PBEsol ΔSCF on r2SCAN+rVV10 geometries run on surface-hydroxylated m-ZrO2(001) (7.5 OH_br/nm²), Hf atom (in C6H16HfN2; bonded to 2 N, and to 3 O of the surface) of the adsorbed product of the step O-H* + O-Hf(NEtMe)3* → (O)2Hf(NEtMe)2* + HNEtMe (earlier: Hf(NEtMe)4 binds at O-H and loses NEtMe as HNEtMe), coverage 0.93 per nm² (remark: not checked against measurements; the product may have lower forms; less sure for a transition metal in a compound) finished: Hf 4f7/2 XPS chemical shift vs. Hf bonded to 4 N in TEMAHf vapor = 0.49 eV
PBEsol ΔSCF on r2SCAN+rVV10 geometries run on pristine (110) facet of rutile-type TiO2, surface Ti atom (bonded to 5 O, and to C of the adsorbate; 0.9 Å below the adsorbate-free surface's top heavy atom) beside the adsorbed product of the step AlMe3 → AlMe2* + Me*, coverage 0.87 per nm² (remark: its lab check passed, but had no case like this; its calibration, in a metal, may not carry over; the product may have lower forms; less sure, as electrons probably drifted into a level that the hole pulls down; less sure for a transition metal in a compound) finished: binding energy Eb of the titanium 2p3/2 level with respect to the vacuum level of the surface without adsorbates (calibrated to one measured line) = 463.08 eV
HSE06 hybrid DFT run on NO on Se's site in free-standing monolayer InSe (remark: such values missed their lab check) finished: trap level Et − Ev (+/0) = 0.66 eV, trap depth Ec − Et (+/0) = 1.61 eV, ε(+1/0) − E_vac = -5.78 eV, trap level Et − Ev (0/-) = 1.13 eV, trap depth Ec − Et (0/-) = 1.14 eV, ε(0/-1) − E_vac = -5.31 eV
HSE06 (relaxed in HSE06) run on interstitial H in amorphous In2O3 (in cells of 150 atoms), mean over samples, Fermi level at the conduction band minimum, against ½H2 (remark: a learned potential made the glass; the activation energy is too high, to judge by measurements on In-Ga-Zn oxides) finished: E_form,min + E_mig (long-range), charge +1 = -0.34 eV